Computed values

Si, substitutional nitrogen atom neighboring a substitutional carbon atom, charge 0, spin 1/2, about C3v symmetry, nucleus: Si with 4 Si at 2.35 to 2.38 Å, 3.38 Å from the atom with the most spin, mean of 3 alike / r2SCAN on HSE06 geometries (remark: sensitive to the k-mesh) / net spin on the atom (in its Voronoi cell): 0.047 electrons